DFT results

Cd4Se2STe [Pm]; Stillinger-Weber (force field); bulk modulus: 52 GPa
rhombohedral GaAsTe2 [No. 166]; LDA; DOS within ~0.2 eV of E_F: 0.181 states/eV per atom; average Fermi velocity: 5.061 10⁵ m/s